chromium(III) oxide in R-3c (biaxial ε_∥ = +1%, (0001) plane) was studied in LAK, where its magnetic moment equals 0.00 μB/atom.